Relaxed structures from a DFT study of an O vacancy near the interface of Al2O3 on In-terminated InAs(001)

They can include metastable forms and reference structures, such as a clean host or a free molecule. Learned potentials proposed many of the starting structures, and made any amorphous part.

A periodic cell (Al124As80H4In96O207), relaxed in HSE06:
511
Lattice="12.2171 12.2171 0 -12.2171 12.2171 0 -0.1269 -0.2775 28.9809" pbc="T T T"
In 3.327 5.445 0.016
In 3.303 17.664 0.029
In -9.553 12.352 0.32
In 2.682 12.378 0.329
In -5.872 8.723 0.459
In 6.318 8.786 0.514
In -0.26 8.993 0.509
In -3.226 6.137 0.574
In -2.94 11.78 0.637
In 9.256 11.811 0.595
In -6.075 15.192 0.633
In 6.158 15.18 0.567
In -3.296 18.358 0.578
In -0.316 21.241 0.56
As 1.42 4.193 1.444
As 1.4 16.419 1.458
As 4.473 7.326 1.65
As 4.473 19.54 1.637
As 1.459 10.565 1.786
As 1.445 22.776 1.804
As -1.475 13.546 1.883
As 10.745 13.54 1.866
As -7.833 13.671 1.859
As 4.398 13.703 1.854
As -4.789 10.566 1.98
As 7.437 10.61 1.995
As -1.57 7.416 2.116
As -4.681 16.787 2.131
As 7.553 16.776 2.074
As -1.625 19.627 2.119
In 0.096 5.784 3.241
In 3.015 8.957 3.208
In 0.066 18.014 3.248
In 3.017 21.165 3.207
In 2.868 2.996 3.332
In 9.162 15.134 3.333
In 2.866 15.223 3.338
In -3.16 9.034 3.435
In -6.308 12.125 3.411
In 0.027 12.061 3.438
In 5.9 12.155 3.425
In -3.063 15.127 3.352
In 0.018 24.283 3.445
In 5.913 6.048 3.497
In 9.037 9.043 3.456
In 5.931 18.246 3.462
As 1.512 7.431 4.795
As 1.503 19.649 4.791
As -1.504 4.397 4.866
As 4.41 4.445 4.932
As -4.7 7.523 4.945
As -7.761 10.481 4.86
As 4.456 10.491 4.86
As -1.585 10.558 4.912
As -10.734 13.634 4.939
As -4.66 13.61 4.856
As 1.486 13.633 4.938
As 7.566 13.628 4.856
As -1.513 16.615 4.878
As 4.421 16.669 4.923
As -1.592 22.78 4.919
As 7.506 7.537 4.971
In -3.107 5.938 6.338
In -0.055 8.946 6.346
In -3.113 18.159 6.349
In -0.058 21.166 6.349
In -9.23 12.047 6.405
In -3.149 12.078 6.413
In 2.988 12.051 6.41
In 9.064 12.086 6.417
In -6.198 15.131 6.387
In 6.022 15.137 6.39
In -0.082 2.884 6.463
In 2.955 5.994 6.476
In -6.197 9.049 6.454
In 6.011 9.066 6.472
In -0.079 15.1 6.464
In 2.956 18.212 6.467
As -1.605 7.45 7.904
As 1.436 10.518 7.892
As -7.699 13.578 7.927
As 4.523 13.581 7.929
As -4.657 16.659 7.901
As 7.566 16.663 7.9
As -1.608 19.672 7.909
As 1.435 22.737 7.891
As 1.429 4.429 7.973
As 4.526 7.496 7.98
As -4.67 10.573 7.973
As 7.547 10.584 7.983
As -1.639 13.598 7.961
As 10.578 13.601 7.964
As 1.433 16.648 7.97
As 4.529 19.711 7.973
In -3.136 8.983 9.434
In -9.204 9.073 9.432
In 3.011 9.074 9.438
In -0.099 12.034 9.425
In 2.979 15.103 9.45
In -3.137 21.206 9.441
In -0.099 24.253 9.427
In -0.144 5.907 9.485
In -6.183 12.106 9.518
In 6.034 12.112 9.528
In -9.241 15.101 9.45
In -3.167 15.144 9.467
In 9.051 15.146 9.47
In -0.142 18.126 9.482
In -6.168 18.151 9.488
In 6.051 18.151 9.485
As 1.486 7.463 10.844
As 1.484 19.686 10.84
As 1.409 1.368 10.967
As -4.637 7.462 11.006
As -1.606 10.515 10.951
As -7.741 10.603 11.026
As 4.476 10.604 11.03
As 1.41 13.586 10.963
As -4.672 13.663 11.042
As 7.549 13.667 11.048
As -7.701 16.585 10.993
As 4.52 16.585 10.992
As -4.641 19.682 11.008
As -1.608 22.739 10.957
As -1.656 4.385 11.074
As -1.657 16.603 11.069
In 2.939 5.939 12.404
In 0.016 8.977 12.359
In 2.939 18.158 12.393
In 0.018 21.2 12.36
In -6.203 9.004 12.482
In 6.012 9.005 12.49
In -3.118 12.074 12.464
In 9.101 12.081 12.475
In -0.122 2.807 12.57
In -3.122 5.98 12.614
In -9.263 12.171 12.556
In 2.955 12.176 12.555
In -0.123 15.025 12.564
In -6.215 15.126 12.643
In 6.008 15.131 12.647
In -3.123 18.198 12.61
As -1.392 7.481 13.916
As 4.367 7.507 13.911
As -4.731 10.637 13.929
As 7.484 10.643 13.935
As -1.398 19.706 13.911
As 4.362 19.73 13.897
As 1.413 4.435 13.987
As 1.416 10.548 13.958
As 1.409 16.658 13.976
As 1.413 22.769 13.968
As -1.564 13.422 14.168
As 10.654 13.429 14.182
As -7.769 13.606 14.213
As 4.45 13.61 14.211
As -4.76 16.745 14.191
As 7.458 16.749 14.2
In -3.005 9.152 15.165
In 9.214 9.162 15.169
In -3.458 14.778 15.348
In 8.763 14.788 15.366
In 3.163 3.283 15.53
In -9.284 9.14 15.539
In 2.934 9.142 15.537
In 3.164 15.512 15.515
In -0.01 5.942 15.579
In 5.724 6.017 15.618
In -0.011 18.17 15.566
In 5.711 18.241 15.606
H -3.923 7.689 15.68
In -0.203 11.648 15.699
In -6.336 11.87 15.704
In 5.882 11.879 15.708
H -3.928 19.918 15.682
In -0.196 23.877 15.717
O -5.018 13.525 15.979
O 7.203 13.532 15.99
O -7.484 10.082 16.114
O 4.728 10.086 16.126
O -1.218 9.896 16.265
O -1.221 22.124 16.273
O 4.003 5.016 16.479
O 3.995 17.242 16.474
O -1.258 5.165 16.904
O -5.825 7.562 16.872
O 6.389 7.569 16.878
O -1.257 17.387 16.891
O 1.406 6.73 16.994
O 1.398 18.966 16.981
O 3.774 7.704 17.181
Al -7.046 8.766 17.213
Al 5.165 8.767 17.223
O -11.05 12.305 17.222
O 1.17 12.291 17.199
O 3.775 19.928 17.154
O 2.363 2.644 17.348
O -3.909 9.811 17.256
O 8.309 9.818 17.267
O 2.367 14.847 17.326
O -3.3 14.869 17.391
O 8.911 14.866 17.413
O 1.744 9.632 17.478
O 1.74 21.859 17.485
Al 3.041 6.093 17.562
Al -4.264 8.069 17.577
Al 7.951 8.076 17.58
Al 3.031 18.326 17.556
O -2.473 7.735 17.656
Al -4.958 13.568 17.747
O -2.475 19.957 17.652
O -0.769 1.805 17.788
Al 7.265 13.577 17.759
O -0.77 14.012 17.763
O -4.037 17.555 17.832
Al -2.407 18.191 17.834
Al 0.911 1.698 17.937
O -4.027 5.339 17.871
Al -2.398 5.973 17.86
Al -1.477 9.196 17.859
O -6.211 12.288 17.907
O 6.001 12.301 17.907
Al 0.911 13.903 17.901
Al -1.481 21.421 17.864
Al 1.341 8.081 18.147
Al 1.332 20.308 18.146
Al -10.365 11.164 18.384
Al 1.85 11.159 18.369
O -3.562 12.67 18.427
Al -3.548 10.948 18.529
Al 8.67 10.951 18.543
O 8.651 12.673 18.452
Al -4.012 15.986 18.545
Al -4.002 3.768 18.575
O -6.532 9.633 18.609
O 5.679 9.639 18.618
Al -2.243 13.966 18.685
Al 9.978 13.965 18.711
O -5.513 15.01 18.68
O 6.713 15.01 18.714
O -1.785 10.667 18.797
O 10.432 10.672 18.81
O -0.217 8.462 18.926
O -8.796 11.499 18.909
O 3.414 11.496 18.912
O 2.593 17.123 18.929
O -0.222 20.687 18.933
Al 2.909 3.171 18.971
O 2.619 4.919 18.961
Al -7.12 11.252 18.984
Al 5.093 11.264 18.98
Al 2.901 15.38 18.95
O -4.7 7.744 19.284
O 7.513 7.738 19.288
O 2.405 19.596 19.345
O 2.393 7.398 19.375
O -6.689 17.372 19.389
O 5.53 17.381 19.393
O 1.574 2.156 19.597
O -2.199 5.91 19.611
O 1.565 14.353 19.565
O -2.228 18.123 19.586
O -2.991 3.045 19.849
O -3.019 15.248 19.828
Al -5.816 6.522 19.904
Al 6.383 6.521 19.899
O -11.434 11.552 19.872
O 0.781 11.552 19.855
O -4.165 10.217 19.958
O 8.047 10.208 19.963
Al -6.448 15.769 19.986
Al 5.763 15.784 19.998
Al -1.028 11.521 20.144
O -8.007 14.877 20.07
O 4.196 14.901 20.071
Al -5.647 9.172 20.189
Al 6.566 9.177 20.192
Al 11.191 11.519 20.163
O -1.589 13.165 20.277
O 10.631 13.163 20.299
O 0.236 6.196 20.402
O -6.942 7.83 20.384
O 5.271 7.842 20.39
Al 1.936 17.96 20.407
O 0.207 18.415 20.377
O -0.666 3.399 20.545
Al 1.974 5.756 20.455
O -0.704 15.617 20.503
Al -1.063 5.044 20.604
Al -0.56 7.849 20.591
Al 3.565 7.952 20.559
Al -1.094 17.264 20.586
Al -0.577 20.072 20.594
Al 3.569 20.145 20.561
O -6.658 10.835 20.744
O 5.559 10.878 20.74
Al -3.102 6.585 21.017
Al 0.816 15.025 21.001
Al -3.13 18.809 20.983
Al 0.862 2.826 21.061
O -2.299 8.143 21.058
O -2.32 20.362 21.055
O -9.204 9.452 21.232
O 3.042 9.48 21.25
O -4.739 6.074 21.269
Al -2.138 14.607 21.342
O -4.756 18.284 21.253
Al -2.107 2.397 21.366
Al -3.297 9.74 21.445
Al -10.673 12.189 21.4
Al 1.535 12.212 21.374
Al 8.898 9.742 21.46
O 10.59 10.545 21.533
O -1.613 10.553 21.519
O -5.582 15.805 21.502
O 6.603 15.84 21.529
O 1.702 16.458 21.504
O 3.101 18.737 21.514
O 1.752 4.263 21.553
O 3.147 6.563 21.555
O -8.922 12.352 21.613
O 3.283 12.399 21.608
O -6.307 13.377 21.747
Al -7.992 13.932 21.673
Al 4.212 13.979 21.681
O 5.893 13.415 21.756
O -4.841 8.786 21.928
O 7.325 8.791 21.94
Al -8.107 10.719 21.884
Al 4.109 10.784 21.871
O -2.08 5.433 22.005
O 0.357 8.328 21.959
O -2.12 17.65 21.978
O 0.345 20.523 21.966
O 0.836 1.423 22.112
O 0.808 13.652 22.085
O 8.241 11.18 22.346
Al -5.607 11.832 22.291
Al 6.604 11.87 22.278
O -3.439 13.842 22.284
O 8.786 13.869 22.293
O 0.858 10.985 22.422
O -3.959 11.155 22.365
O 0.852 23.176 22.436
Al 1.705 9.41 22.499
Al 1.705 21.594 22.516
Al -5.211 5.104 22.698
Al -5.079 14.537 22.693
Al 7.142 14.573 22.707
Al -5.197 17.283 22.664
O -8.56 15.012 22.901
O 3.63 15.061 22.909
O -1.192 3.012 22.998
Al 4.178 6.527 23.006
O -1.226 15.233 22.968
O -6.946 17.341 23.016
O 5.246 17.393 23.047
Al 4.027 18.655 22.99
Al -0.772 10.793 23.077
Al -0.777 22.991 23.088
O -7.343 7.905 23.214
O -6.86 10.972 23.158
O 5.357 11.001 23.156
Al 6.458 8.03 23.326
Al 1.626 16.721 23.303
Al 1.724 4.564 23.365
O 0.335 5.623 23.433
Al -5.627 8.115 23.375
Al -3.223 12.414 23.432
Al 8.993 12.425 23.422
O 0.269 17.814 23.402
O -4.123 3.937 23.483
O 10.87 12.444 23.503
O -1.35 12.454 23.492
O -4.114 16.133 23.472
Al -1.394 4.968 23.623
O -9.22 10.399 23.592
O 3.007 10.456 23.599
Al -0.14 13.925 23.647
Al -1.459 17.163 23.599
Al -0.114 1.701 23.664
Al 0.161 7.478 23.806
O 1.867 8.279 23.802
O -5 12.815 23.823
O 7.216 12.854 23.816
Al 0.123 19.671 23.809
O 1.871 20.422 23.798
O -4.899 6.558 23.941
Al -7.536 15.942 23.94
O -4.915 18.743 23.915
Al 4.665 15.977 23.952
O 2.994 5.625 24.087
O 2.875 17.763 24.059
O -0.653 9.428 24.173
O -6.141 14.908 24.219
O 6.054 14.95 24.222
O -0.655 21.599 24.158
O 1.141 3.166 24.294
O -1.556 6.749 24.269
O 1.077 15.357 24.274
O -1.607 18.94 24.267
Al -7.968 11.275 24.439
Al 4.26 11.344 24.442
O 6.538 9.023 24.913
O -5.588 9.053 24.941
O -3.247 11.327 24.943
O 8.948 11.288 24.901
Al 2.639 9.243 25.083
O -7.8 12.84 25.101
O 4.448 12.909 25.1
Al 2.665 21.364 25.088
O 0.625 0.92 25.25
Al -3.839 3.631 25.163
O 0.605 13.144 25.25
Al -3.884 15.821 25.158
O -2.143 4.247 25.268
Al -5.785 13.468 25.326
Al 6.433 13.514 25.321
O -2.187 16.446 25.264
Al 7.477 10.438 25.461
Al -4.7 10.457 25.508
O 4.459 4.4 25.605
O 4.458 16.732 25.613
Al -4.859 6.384 25.746
O 0.503 7.62 25.692
Al -4.989 18.55 25.697
O 0.508 19.806 25.696
Al 3.664 6.032 25.78
O 3.514 7.855 25.789
O -7.982 10.095 25.753
O 4.224 10.186 25.768
Al 3.382 18.163 25.757
O 3.575 19.945 25.795
Al 1.344 2.468 25.89
Al -0.204 9.317 25.899
O -4.078 14.23 25.925
O 8.149 14.247 25.903
Al 1.311 14.688 25.883
Al -0.221 21.483 25.89
Al -1.701 6.909 25.99
O 1.446 10.228 26.022
Al -1.867 19.084 25.968
O 1.45 22.388 26.004
Al -6.987 8.413 26.121
Al 5.164 8.47 26.106
O -4.945 4.613 26.172
O -5.774 11.694 26.194
O 6.449 11.709 26.173
O -5 16.802 26.166
O 5.61 6.753 26.279
O -3.408 7.074 26.438
Al -11.544 11.781 26.412
Al 0.67 11.824 26.437
O -3.57 19.285 26.419
O -0.833 23.12 26.418
O -6.336 6.856 26.495
O -0.826 10.942 26.457
Al 9.691 11.138 26.511
Al -2.511 11.177 26.551
Al -8.142 13.527 26.679
Al 4.092 13.593 26.681
Al -1.291 4.073 26.83
O -6.588 14.346 26.792
O 5.639 14.436 26.792
O -9.477 14.514 26.83
O 2.743 14.57 26.773
Al -6.57 16.125 26.771
Al 5.67 16.239 26.77
Al -1.334 16.272 26.819
O -1.546 20.62 26.819
O -1.455 8.44 26.892
O -3.769 9.946 26.912
O 8.399 9.937 26.876
O 0.196 3.154 27.006
O -0.695 5.731 26.961
O 0.169 15.386 26.997
O -0.832 17.955 26.978
O 2.448 5.734 27.082
Al 0.879 6.641 27.129
Al -7.099 10.927 27.091
Al 5.135 10.965 27.102
O 2.273 17.886 27.104
Al 0.734 18.847 27.165
Al -3.515 14 27.621
Al 8.724 13.99 27.587
Al -3.081 8.549 27.723
O -6.683 9.354 27.693
O 5.535 9.354 27.677
O -2.754 12.415 27.719
O 9.475 12.399 27.665
Al -3.141 20.77 27.71
O -2.145 2.887 27.839
O -8.183 12.092 27.773
O 4.07 12.155 27.782
O -2.164 15.117 27.865
O -11.285 12.553 28.009
O 0.956 12.61 28.019
H -2.856 5.092 28.111
H -3.011 17.298 28.101
O -7.167 16.448 28.407
O 5.031 16.482 28.408
O 0.971 7.566 28.557
O 0.869 19.8 28.565
In -0.259 2.063 28.781
In -0.269 14.312 28.803
O -4.171 7.697 28.88
O 7.592 13.817 28.87
O -4.644 13.866 28.901
O -4.236 19.926 28.87
O -2.213 21.923 28.913
O -2.176 9.7 28.959
